First-principles data

SrLaAu3 (Cmcm) / r2SCAN meta-GGA / unscreened plasma frequency 3.50 eV / Fermi velocity vF (rms) 5.07 ×10⁵ m/s / ρ0 × λ 22.4 ×10⁻¹⁶ Ω m² / lowest Drude plasma frequency 2.20 eV / maximum plasma energy ħω_p 4.40 eV / resistivity–mean free path product along the best axis 15.2 ×10⁻¹⁶ Ω m²
Cu₂AgBaCl₆ (P1̄, no. 2) / r2SCAN+U+rVV10 / unscreened plasma frequency 0.68 eV / Fermi velocity vF (rms) 1.01 ×10⁵ m/s / ρ0 × λ 133 ×10⁻¹⁶ Ω m² / lowest Drude plasma frequency 0.30 eV / maximum plasma energy ħω_p 1.07 eV / resistivity–mean free path product along the best axis 64.8 ×10⁻¹⁶ Ω m²
Ga₂Sc₅Te (I4/mcm, no. 140) / r2SCAN meta-GGA / unscreened plasma frequency 1.89 eV / Fermi velocity vF (rms) 2.06 ×10⁵ m/s / ρ0 × λ 31.4 ×10⁻¹⁶ Ω m² / lowest Drude plasma frequency 1.86 eV / maximum plasma energy ħω_p 1.95 eV / resistivity–mean free path product along the best axis 31.2 ×10⁻¹⁶ Ω m²
Zn₅TiMg₄ (P4/mmm, no. 123) / r2SCAN meta-GGA / unscreened plasma frequency 5.40 eV / Fermi velocity vF (rms) 7.10 ×10⁵ m/s / ρ0 × λ 13.3 ×10⁻¹⁶ Ω m² / lowest Drude plasma frequency 4.90 eV / maximum plasma energy ħω_p 5.63 eV / resistivity–mean free path product along the best axis 12.5 ×10⁻¹⁶ Ω m²